compound; space group; system; theory; remark; result
V_OH defect (one H inside an O vacancy) in a-In-Ga-Sn-O with In:Ga:Sn = 4:1:1; -; mean across sites, EF at CBM, reservoirs ½O2 and ½H2; DFT-HSE06; "a learned potential made the glass; not checked against measurements; some of its traps are shallow in r2SCAN, and may ionise in a larger cell; at some sites another trap is over 1 eV lower"; formation energy (charge -1) 4.57 eV
amorphous In-Ga-Zn-O (In:Ga:Zn = 2:1:3); -; "O atom (bonded to 1 Ga and 2 Zn; 1.62 Å from the defect) at interstitial H (charge +1; as a hydroxyl; nearest metals Ga at 2.2 Å, Zn at 2.4 Å, Zn at 2.6 Å, Ga at 2.9 Å and In at 2.9 Å)"; HSE06 on r²SCAN geometries; "such values missed their lab check; a learned potential made the glass; the sign means little, as η is near 1"; quadrupole coupling C_Q of ¹⁷O -3.36 MHz
monoclinic ZrO2; P21/c; Mg on Zr's site next to Ti on Zr's site, charge -1, spin 1/2, about C1 symmetry, nucleus: Ti with 7 O at 1.78 to 2.51 Å, part of the defect, 4.22 Å from the atom with the most spin; DFT-HSE06; this charge is never the stable one; net spin on the atom (in its Voronoi cell) 0.000 electrons
Ga_Ti in TiSi(210) (Si/Ti-terminated, site depth 0.8 Å); -; b shortest, a longest axis (b < c < a); RPBE on rescaled rev-vdW-DF2 geometries; the same calculation in rev-vdW-DF2 missed its lab check on pure metals; "substitution energy (Ga taken from gaseous GaH3 minus 3/2 H2, Ti returned to solid Ti) 0.98 eV; segregation energy (from the like site 5.1 Å deep, negative if this site is favored) -1.31 eV"
amorphous In-Ga-O with In:Ga = 3:1; -; hydroxyl's H at interstitial H (charge +1); LAK on r²SCAN geometries; "such values missed their lab check, which had only other elements; a learned potential made the glass; some sites aren't minima in HSE06; some sites include a lasting rearrangement of the glass"; size of the quadrupole coupling C_Q of ²H (mean over the 3 sites where its O is bonded to 1 In and 1 Ga) 0.258 MHz
bare (-111) surface of monoclinic HfO2; -; "I atom (in I3Ti; bonded to Ti, and to 2 Hf of the surface) of reacted TiI4 (split into I3Ti (on Hf and O) and I (on Hf)), areal coverage of 0.76 per square nanometer"; PBEsol ΔSCF on r²SCAN+rVV10 geometries; "its lab check passed, but had no case like this; other products may be lower"; core-level I 3d5/2 binding energy (from the vacuum level of the adsorbate-free surface, calibrated to one measured line) 624.82 eV
hydrogen-covered (111) surface of silicon; -; "reaction GeH3SiH3(g) + H* → SiH3* + GeH4(g) (exchange with a surface group; the molecule's Si atom gives one of its own H atoms to the leaving group, and takes the surface's) at a surface Si atom, simulation cell of area 1.15 nm²"; r²SCAN+rVV10; its k-points omit Γ, so the gap may be too wide; lowest unoccupied level of the slab (after the step, with any gaseous product gone, relative to vacuum) -3.74 eV
fluorinated (-111) surface of monoclinic HfO2 with 18.3 F atoms per nm²; -; "reaction Hf* + F* + CH3SH(g) → Hf(SCH3)* + HF(g) at a top Hf atom (originally bonded to 6 F; already out on the surface, 6.3 Å from its lattice site), reconstructed surface, 1.31 nm² cell"; r²SCAN+rVV10; "not checked against measurements; the surface has many rebuilt forms, and lower ones may exist; the surface is metastable, as it has a lower form"; reaction energy of the ligand's uptake 0.83 eV
amorphous In-Ga-Zn oxide (In:Ga:Zn = 1:3:2); -; "O atom (of a hydroxyl; neighbours Zn at 2.06 Å (which has 4 O), Ga at 2.07 Å (6 O), In at 2.50 Å (4 O); H at 0.971 Å; 0.97 Å from the defect) at interstitial H (charge -1; as a hydroxyl; nearest metals Ga at 2.4 Å, Zn at 2.5 Å, In at 2.6 Å, Zn at 2.8 Å and Zn at 2.8 Å)"; HSE06 ΔSCF on r²SCAN geometries; "a learned potential made the glass; metals trap two of the electrons, and in HSE06 such forms are almost never as stable as charge +1; without the cell's charged background, about 0.2 eV higher per unit of positive charge"; core-level O 1s binding-energy shift (relative to its element's mean in the defect-free film) 1.33 eV
MgO; -; Cr_Mg, spin-polarized, total moment 3 μB at charge state +1 and 4 μB at charge state 0; DFT-HSE06; "from an extrapolated curve; such barriers missed their lab check, and real ones can be far lower"; classical capture barrier from the configuration-coordinate curves (electron capture at charge +1) 0.02 eV
O vacancy with added H and Cl near the interface of SiO2 on Si0.75Ge0.25(001) strained to Si; -; depth in Si0.75Ge0.25 = 0.3 Å, relative to interface 1; HISS; "one site in one model; not checked against measurements"; "passivation reaction energy (negative if exothermic) exchanging atoms with H2 molecules and Cl2 molecules (Fermi level at mid-gap of Si0.75Ge0.25) -2.08 eV; passivation reaction energy (negative if exothermic) from HCl (Fermi level at mid-gap of Si0.75Ge0.25) -1.06 eV"
Ge(110) surface with its remaining dangling bonds terminated by H; -; reaction CH3* + H* → CH4(g) (recombinative desorption) at two top atoms that face each other across a trough (Ge-CH3 and Sn-H), surface supercell of 1.36 nm²; r²SCAN+rVV10; this method missed its lab check on barriers; "activation barrier (from the start of the path) 2.12 eV; reverse barrier (from the adsorbed products) 1.29 eV"